DFT results

We ran hybrid DFT (HSE06) on rhombohedral MgCd3S2Se2 (R3m) and found that its computed E_g (direct) is 1.296 eV and its reciprocal of the direction-averaged inverse hole effective mass is 0.527 m_e.
When cubic carbon ditelluride (Pa-3) (at p = 1.5 GPa) is calculated with rVV10, the computed E_g (direct) is 0.908 eV.
When stannite Ag2ZnGeS4 is calculated with DFT-PBEsol, the computed E_g (direct) is 0.461 eV. Measurements on it find a band gap of 2.5 eV (tetragonal).
When Ru2Ge3 (P-4c2) (+3% biaxial strain in the (001) plane) is calculated with hybrid DFT (HSE06), the computed E_g (direct) is 0.527 eV, the strain-induced change in total energy is 29.20 meV atom⁻¹ and the direction-averaged in-plane stress σ_ip (positive for tension) is 9.981 GPa. In the lab, unstrained Ru2Ge3 (tetragonal (high-temperature), P-4c2) shows a band gap of 0.34 eV (high-temperature phase, from resistivity, resistivity vs temperature).